Simulation summary

crystal & symmetry & functional & formation enthalpy [eV per atom] \\
\hline
ordered Rb$_{0.5}$K$_{0.5}$Cu$_{2}$P & I$\bar{4}$m2, tetragonal & r2SCAN+rVV10 & -0.20 \\
Rh$_{4}$ScTi$_{3}$ & P4/mmm, tetragonal & DFT-r2SCAN & -0.84 \\
BaAgSi2 & Cmcm & DFT-r2SCAN & -0.32 \\
Cs$_{2}$MnNp$_{2}$S$_{6}$ & C2/m, monoclinic & r2SCAN+rVV10 & -1.65 \\
Mn$_{3}$O$_{14}$RuSr$_{6}$ & Amm2, orthorhombic & r2SCAN+U & -2.58 \\
LaNi$_{4}$Sc & F$\bar{4}$3m, cubic & DFT-r2SCAN & -0.32 \\
CuF$_{6}$Zr & C2/m, monoclinic & DFT-r2SCAN & -3.17 \\
Ir$_{3}$Lu$_{2}$Si$_{5}$ & Ibam, orthorhombic & DFT-r2SCAN & -0.98 \\